Q: What does GGA-PBE give for the (010) surface of Pd2GeSi in Pmc21 (18.8 Å film)?
A: The γ_surf is 1.43 J/m^2.